Computed values

r²SCAN predicts that LaAlSn (P-6m2) has a mean atomic volume of 26.8 A^3/atom.
GGA-PBEsol gives normal spinel magnesium orthotitanate a mean atomic volume of 10.5 A^3/atom.
mBEEF predicts that HfRh2Ga (No. 139) has a mean atomic volume of 15.0 A^3/atom.
TM gives NbMoCu (No. 129) a mean atomic volume of 15.1 A^3/atom.
GGA-PBEsol predicts that Hf3ZrCN3 (No. 156) has a mean atomic volume of 11.7 A^3/atom.
r²SCAN predicts that Eu3Bi2 (No. 164) has a mean atomic volume of 37.6 A^3/atom.
r²SCAN gives SrCa2Tl2As4 (No. 12) a mean atomic volume of 30.1 A^3/atom.
r2SCAN+rVV10 gives FeAsTe (No. 14) a mean atomic volume of 17.7 A^3/atom.